{"compound": "a-InGaZnO4 (cooling rate 270 K/ps)", "system": "O atom (bonded to 1 In, 1 Ga and 1 Zn at 1.83 to 2.07 Å) (the higher in coupling of 2 such), defect-free quenched configuration #1", "method": "HSE06 on r2SCAN geometries", "remark": "such values missed their lab check; a learned potential made the glass; the sign means little, as η is near 1", "electric quadrupole coupling constant C_Q of the O-17 nucleus [MHz]": 5.16}